With transition-state theory on ωB97M-V//r2SCAN+rVV10, we obtain for the reaction O-H* + MoO2Cl2 → O-MoO2Cl* + HCl at a full inhibitor layer of ethanol (bound by EtOH + OH* → C2H5O* + H2O; 3.4 per nm²), less one molecule per cell, on amorphous MoO3 with an OH density of 4.1 nm⁻², as a model of native Mo oxide (A = 1.46 nm², P = 10 Pa) (remark: not checked against measurements; a structure isn't fully relaxed; from a constrained structure, not a true saddle; one patch of a glass that a learned potential made; with estimated vibrations) a log10(net TOF / s⁻¹) at 250 °C, without competing reactions of -3.0, a log10(net TOF / s⁻¹) at 400 °C, without competing reactions of -2.6 and a log10(net TOF / s⁻¹) at 550 °C, without competing reactions of -2.3.